We ran DFT (PBEsol) on a (100) film of BaZn2Sb2 (about 13 Å thick (on the ordered crystal's own axes), with Hg for the outermost Zn) and found that its mean distance to the nearest neighbour is 2.847 Å, its height between the outermost atoms is 11.13 Å and its distance from a replaced site to the nearest atom of the rest of the film is 2.757 Å. We ran PET-OMAD-S (machine-learned potential) on Pt2ZnGe2 (space group P-3m1) and found that its volume is 17 Å³ per atom. We ran hybrid DFT (HSE06) on an antimony substitutional on chromium in CrMoNb6 (space group I4/mmm) (1/4 substitution) and found that its density of states within about 0.4 eV of the Fermi level is 0.825 states/eV per atom. When a germanium substitutional on antimony in ZnSr2Sb2 (space group Ibam) (1/12 substitution) is calculated with optB88-vdW (remark: doubtful: it includes the strain energy of another functional's geometry), the substitution energy is 1.3 eV. When a 2D sheet of PdLi2I6 (space group P-31m) (1L nanosheet) is calculated with SCAN (remark: doubtful: it includes the strain energy of another functional's geometry), the formation energy is -0.9 eV per atom. When a lead substitutional on aluminum (site 3 of 3) in Al3Ni4Hf (space group P4/mmm) (1/12 substitution) is calculated with PET-OMat-S (machine-learned potential), the substitution energy is 2.4 eV. We ran TM on Pd4Ru3FeSc8 (space group I4/mmm) (remark: doubtful: it includes the strain energy of another functional's geometry) and found that its energy of mixing from Sc2RuPd and Sc2FePd in the P4/mmm structure is 3.071 meV/atom. We ran PBEsol+D3(BJ) on a selenium substitutional on antimony (site 2 of 3) in In5As2Sb3 (space group Cm) (1/9 substitution) (remark: doubtful: it includes the strain energy of another functional's geometry) and found that its substitution energy is -0.6 eV. We ran hybrid DFT (HSE06) on Zr substituting for Bi (6-fold site) in BiO2 (space group C2/c) (1 in 12) (remark: doubtful: it includes the strain energy of another functional's geometry) and found that its substitution energy is -6.0 eV. When VW3S6Se2 (space group Imm2) is calculated with DFT-LDA, the density of states within about 0.4 eV of the Fermi level is 0.313 states/eV per atom. We ran r2SCAN+D3(BJ)-ATM on a bismuth substitutional on tellurium (site 1 of 3) in a sheet of Pt4S2Se3Te3 (1/6 substitution) (remark: doubtful) and found that its work function is 4.6 eV. We ran SOGGA on Ni3Co8 (space group C2/m) (remark: doubtful: it includes the strain energy of another functional's geometry) and found that its formation energy is 0.0 eV per atom. When a (110) slab of InFeZr2 (thickness: approx. 9 Å, indexing: ordered cell) is calculated with DFT (PBEsol), the lattice constant a is 4.445 Å, the lattice constant b is 7.520 Å, the mean distance to the nearest neighbour is 2.698 Å and the height between the outermost atoms is 6.880 Å. We ran DFT (r2SCAN) on the (311) surface of CaF2-type nickel disilicide (d_slab = 14.6 Å) and found that its density of states within about 0.2 eV of the Fermi level is 0.191 states/eV per atom. When Zn3Au2Sc2 (space group C2/m) is calculated with r2SCAN+SOC, the density of states within about 0.4 eV of the Fermi level is 0.483 states/eV per atom. We ran MS-PBEl on Al substituting for Ge (next to 1 S) in SnGe3S2Te2 (space group Pm) (1 in 12) and found that its computed gap between filled and empty levels is 0.000 eV. We ran PBEsol+DMFT on CrRb3H6 (space group Fm-3m) and found that its largest lasting moment of a d shell in the paramagnet is 3.305 μB and its largest instantaneous moment of a d shell is 3.481 μB. When the (10-11) surface of PtIr2Sc4 (space group R-3m) (d_slab = 7.7 Å) is calculated with DFT (PBEsol), the work function is 3.0 eV. We ran HISS on a (110) film of Pt3Pd2 (about 8 Å thick ({100} on the underlying cubic axes), with Au for the outermost Pd) and found that its computed band gap is 0.0 eV. We ran hybrid DFT (HSE06) on a cobalt substitutional on copper in CuBS2 (space group I-42d) (1/8 substitution) (remark: doubtful: it includes the strain energy of another functional's geometry) and found that its substitution energy is 0.2 eV. When IrPS3Se (space group C2/m) is calculated with MACE-MPA-0+D3(BJ) (machine-learned potential), the formation energy is -0.3 eV per atom. We ran HSEsol on a 2D sheet of SnInTe (space group R-3m) (2 ML) and found that its computed smallest direct gap is 0.634 eV. We ran vdW-DF3-opt1 on the (11-20) surface of CdZn3Se2Te2 (space group R3m) (10.5 Å film) and found that its electron affinity is 4.2 eV. When Hf4Bi2SbP (space group P-3m1) is calculated with DFT (r2SCAN), the formation energy is -0.6 eV per atom.